Simulation summary

With PBEsol on HSE06 geometries, we obtain for Sn on Hf's site next to W on Hf's site in monoclinic HfO2 [P21/c] (charge -1, spin 1/2, about C1 symmetry, nucleus: Sn with 6 O at 2.06 to 2.39 Å, part of the defect, 3.43 Å from the atom with the most spin) (remark: this charge is never the stable one; may be spin-contaminated) a net spin on the atom (in its Voronoi cell) of -0.212 electrons.